DFT results

Mg3Pd4In2 (P-3m1), neutral In vacancy, 36-atom cell, from the pure elements by PET-OMat-S (machine-learned potential) -> defect formation energy 1.9 eV
kesterite copper zinc germanium sulfide (I$\bar{4}$, tetragonal), cadmium substituting for germanium, substitution level 1/4 by PBEsol (remark: doubtful: the moment doesn't fit the electron count, so bands are partly filled on this k-mesh) -> net μ$_{spin}$ per cell 0.516 μ_B, largest local spin magnetic moment μ$_{spin}$ 0.034 μ_B